When O at an interstitial site in amorphous In-Zn oxide (In:Zn = 1:1 at. ratio) (charge -2, as an oxide ion, with O bonded to Zn at 1.95 Å, In at 2.11 Å, In at 2.19 Å) is calculated with r2SCAN (remark: a learned potential made the glass), the highest harmonic wavenumber of the defect's atoms, with the host held is 515 cm-1 and the Bader charge of that O is -1.30 e.
We ran r2SCAN on substitutional F at the O site in amorphous InGaZnO<sub>4</sub> quenched at 270 K/ps (charge -1, as a fluoride ion, with two electrons trapped near it, with F bonded to Ga at 1.88 Å, Ga at 2.13 Å) (remark: a learned potential made the glass) and found that its highest harmonic wavenumber of the defect's atoms, with the host held is 439 cm-1 and its Bader charge of that F is -0.81 e.